formula & symmetry & case & method & remark & result \\
\hline
Fe4Co2SnSi & P-4m2 & Ge substituting for Sn, 25% Ge & OFR2 & - & D(E) averaged from about 0.4 eV below to about 0.4 eV above E_F 0.630 states/eV per atom; electron spin polarization in an energy window around E_F -4.79 %; total spin moment per cell 41.45 Bohr magnetons; largest on-site spin moment 2.763 Bohr magnetons \\
MnAl6 & Cmcm & Cd substituting for Mn, 1 in 6 & HSEsol & - & D(E) averaged from about 0.4 eV below to about 0.4 eV above E_F 0.249 states/eV per atom \\
A15 V3Pd & - & point defect Zn(V), x_Zn = 8.33% & r2SCAN & - & D(E) averaged from about 0.4 eV below to about 0.4 eV above E_F 1.020 states/eV per atom \\
ZnCuS2 & P-4m2 & - & PBEsol & doubtful: the average over energy may be far from the value at the Fermi level itself, and can even change the other way & D(E) averaged from about 0.4 eV below to about 0.4 eV above E_F 0.573 states/eV per atom \\
strontium manganese nickel germanide (Sr2MnNi3Ge4) & C222 & - & WC & - & D(E) averaged from about 0.4 eV below to about 0.4 eV above E_F 0.621 states/eV per atom; electron spin polarization in an energy window around E_F 2.07 %; largest on-site spin moment 3.146 Bohr magnetons \\
1T-silicon ditelluride & P-3m1 & point defect I(Te), 1 of 36 replaced & HSE06+D3(BJ) & doubtful & D(E) averaged from about 0.4 eV below to about 0.4 eV above E_F 0.271 states/eV per atom \\
intermetallic TaIr & Pmma & point defect Pb(Ir) (site 2 of 2), 1 of 12 replaced & OFR2 & - & D(E) averaged from about 0.4 eV below to about 0.4 eV above E_F 0.731 states/eV per atom \\
intermetallic CrCuAl & P4/nmm & neutral point defect V(Cu), 24 atoms/cell & r2SCAN & - & D(E) averaged from about 0.4 eV below to about 0.4 eV above E_F 0.438 states/eV per atom \\
LaIrPdAs2 & P4/nmm & Sn substituting for As (5-fold site), 1 in 16 & optB88-vdW & doubtful: the differences between the cells may be largely numerical noise or rounding & D(E) averaged from about 0.4 eV below to about 0.4 eV above E_F 0.446 states/eV per atom \\
intermetallic PtZn7 & Fm-3m & - & PBEsol & - & D(E) averaged from about 0.4 eV below to about 0.4 eV above E_F 0.254 states/eV per atom \\
ScPd2Cu & P4/mmm & Cd substituting for Pd, 1 in 16 & LDA & - & D(E) averaged from about 0.4 eV below to about 0.4 eV above E_F 0.527 states/eV per atom \\
intermetallic MgZr3Sc3Sn & Pm & - & rSCAN & - & D(E) averaged from about 0.4 eV below to about 0.4 eV above E_F 1.186 states/eV per atom \\
titanium tantalum carbide (Ti3Ta2C4) & C2/m & point defect Pb(Ta), 1 of 6 replaced & LDA & - & D(E) averaged from about 0.4 eV below to about 0.4 eV above E_F 0.337 states/eV per atom \\
U2Co2Sn & P4/mbm & - & MS0 & doubtful & D(E) averaged from about 0.4 eV below to about 0.4 eV above E_F 1.682 states/eV per atom; electron spin polarization in an energy window around E_F 57.92 %; largest on-site spin moment 1.387 Bohr magnetons \\
intermetallic NiIn3AuAg & I4/mmm & - & optPBE-vdW & - & D(E) averaged from about 0.4 eV below to about 0.4 eV above E_F 0.442 states/eV per atom \\
intermetallic ScTi2Co3 & P4/mmm & - & OFR2 & - & D(E) averaged from about 0.4 eV below to about 0.4 eV above E_F 0.559 states/eV per atom; electron spin polarization in an energy window around E_F 53.74 %; largest on-site spin moment 1.053 Bohr magnetons \\
hP16-tungsten triboride & P6_3/mmc & point defect C(B), 1 of 36 replaced & r2SCAN & - & D(E) averaged from about 0.4 eV below to about 0.4 eV above E_F 0.116 states/eV per atom \\
intermetallic Ti6CuZn & P4/mmm & point defect Pd(Cu), 1 of 4 replaced & r2SCAN & - & D(E) averaged from about 0.4 eV below to about 0.4 eV above E_F 1.275 states/eV per atom \\
niobium platinum boride (NbPtB) & Cmcm & neutral point defect V(Nb), 30 atoms/cell & HSE06 & - & D(E) averaged from about 0.4 eV below to about 0.4 eV above E_F 0.345 states/eV per atom \\
nickel palladium selenide (NiPdSe2) & Pnnm & - & vdW-DF-cx & - & D(E) averaged from about 0.4 eV below to about 0.4 eV above E_F 0.676 states/eV per atom \\
ZrTi2TaN4 & P2/m & O substituting for N (next to 2 Ta, 3 Ti and 1 Zr), 1 in 16 & HSE06 & - & D(E) averaged from about 0.4 eV below to about 0.4 eV above E_F 0.300 states/eV per atom \\
tungsten molybdenum nitride (W2MoN3) & P-6m2 & point defect C(N) (next to 6 W), 1 of 12 replaced & PBEsol & - & D(E) averaged from about 0.4 eV below to about 0.4 eV above E_F 0.487 states/eV per atom \\
intermetallic HfMnPd14 & P4/mmm & neutral point defect V(Pd) (site 2 of 5), 32 atoms/cell & PBEsol & - & D(E) averaged from about 0.4 eV below to about 0.4 eV above E_F 1.077 states/eV per atom; electron spin polarization in an energy window around E_F -0.07 %; total spin moment per cell 9.573 Bohr magnetons; largest on-site spin moment 3.897 Bohr magnetons \\
intermetallic Pt4Pd5In4 & P-1 & - & PBEsol & - & D(E) averaged from about 0.4 eV below to about 0.4 eV above E_F 0.437 states/eV per atom \\
Ca3Mg8La & R3m & Mn substituting for Mg (site 1 of 4), 1 in 32 & r2SCAN & - & D(E) averaged from about 0.4 eV below to about 0.4 eV above E_F 0.682 states/eV per atom; electron spin polarization in an energy window around E_F -2.46 %; total spin moment per cell 4.1 Bohr magnetons; largest on-site spin moment 4.204 Bohr magnetons \\
intermetallic La3Ru & Pnma & point defect Zr(La) (site 1 of 2), x_Zr = 8.33% & HISS & - & D(E) averaged from about 0.4 eV below to about 0.4 eV above E_F 0.841 states/eV per atom \\
RuPt6Pd & P4/mmm & neutral Pt vacancy (next to 2 Pd, 8 Pt and 2 Ru), 32-atom cell & HSE06 & - & D(E) averaged from about 0.4 eV below to about 0.4 eV above E_F 0.916 states/eV per atom \\
scandium manganese ruthenium silicide (ScMnRuSi2) & I-4m2 & neutral point defect V(Si), 25 atoms/cell & HSE06 & - & D(E) averaged from about 0.4 eV below to about 0.4 eV above E_F 0.381 states/eV per atom; electron spin polarization in an energy window around E_F -3.41 %; total spin moment per cell 16.57 Bohr magnetons; largest on-site spin moment 3.908 Bohr magnetons \\
Ti3ZnC2 MAX phase & - & neutral point defect V(Ti) (6-fold site), 48 atoms/cell & PBEsol & - & D(E) averaged from about 0.4 eV below to about 0.4 eV above E_F 0.585 states/eV per atom \\
intermetallic In9Ga2Sn & Pmmm & - & HSE06 & - & D(E) averaged from about 0.4 eV below to about 0.4 eV above E_F 0.406 states/eV per atom \\
barium vanadium phosphide (BaV2P2) & I4/mmm & point defect S(P), 1 of 10 replaced & r2SCAN+SOC & - & D(E) averaged from about 0.4 eV below to about 0.4 eV above E_F 0.620 states/eV per atom \\
Ta5Nb3C4 & Cm & neutral Nb vacancy (site 1 of 3), 36-atom cell & r2SCAN & - & D(E) averaged from about 0.4 eV below to about 0.4 eV above E_F 0.369 states/eV per atom \\